Simulation summary

Ag5 Al4 (I4/mmm) by PBEsol -> average volume per atom 16.1 A^3/atom
Mg2 O7 Zn5 (C2/m), Ag-for-Zn substitution (Ag_{Zn}) (site 1 of 3), substituted fraction x = 1/15 by HSEsol (remark: doubtful) -> computed width of the largest electronic gap close to E_F 1.701 eV
CsCOF3 (P21/c), N substituting for O, 1 in 4 by HSE06 -> average distance from the dopant site to its nearest neighbor 1.315 Å
Ag1 O2 Pd1 (P2/m), neutral Pd vacancy (V_{Pd}) (4-fold site), simulation box of 24 atoms by r2SCAN -> mean outward NN displacement Δr around the defect 0.156 Å, maximum host-atom displacement Δr_max 0.769 Å
Ag2CuAl2 (R-3m) by PET-OMat-S (machine-learned potential) -> average volume per atom 15.8 A^3/atom
Co1 Ga1 Sc2 (P4/mmm), neutral Sc vacancy (V_{Sc}), simulation box of 32 atoms by PBEsol -> electronic DOS in a window of about ±0.4 eV centered on the Fermi energy 0.606 states/eV per atom, spin polarisation in the vicinity of the Fermi level 4.15 %, total spin magnetic moment of the cell 3.069 μ_B, largest local magnetic moment (spin contribution) 0.543 μ_B
Br4 K2 Te1 (I4/mmm) by TM -> electron band mass 0.55 m₀
Sr2LaTaO6 (C2/m) by r2SCAN -> elastic-constant Debye temperature T_D 371.7 K
La4 O9 Y2 (P1), F-for-O substitution (F_{O}) (site 8 of 9), substituted fraction x = 1/18 by mTASK -> total spin magnetic moment of the cell 1 μ_B, largest local magnetic moment (spin contribution) 0.170 μ_B
VMo4 (C2/m), (100) surface, 12.6 Å film by HISS -> vacuum work function 4.08 eV
F6 Fr2 Rh1 Tl1 (Fm-3m) by TM -> electron band mass 1.02 m₀
Cu2ZnO4 (I41/amd) by r2SCAN (remark: not the ground state) -> computed width of the largest electronic gap close to E_F 0.338 eV, computed occupied-unoccupied gap 0.338 eV